First-principles data

compound & system & functional & remark & result \\
\hline
SiH2 adsorbed on bare TiN(100) & coverage 0.86 per nm², intact & RPBE & - & shortest bond from adsorbate Si to surface N 1.84 Å \\
SiCl$_4$/β-Si$_3$N$_4$(0001) adsorption system with site densities of 6.0 per nm² for NH$_2$ and 6.0 per nm² for NH & adsorbed as the whole molecule, 0.67 per square nanometre & r2SCAN+rVV10 & - & shortest bond from adsorbate Si to surface N 1.84 Å; shortest hydrogen bond (N-H···Cl, from the surface's H to the acceptor) 2.40 Å; largest change in Si-Cl bond length on adsorption 0.204 Å \\
clean c-TaN(100) substrate, distorted, after Si$_2$H$_6$ adsorption & adsorbed as the whole molecule, 0.65 per square nanometre & RPBE & distant slab atoms move, so it may depend on the cell's size; the thin slab distorts; the surface is metastable, as it has a lower form; at best metastable, as a reacted form is lower in r2SCAN+rVV10 & shortest bond from adsorbate Si to surface N 1.78 Å \\